Simulation summary

r2SCAN meta-GGA run on tetragonal Ba1 N6 (space group I422, #97) finished: density = 3.06 g/cm³, energy above competing phases = 76 meV/atom, cohesive energy = 4.61 eV/atom; vs observed: Ba1 N6 (P21/m): density 3.22 g/cm³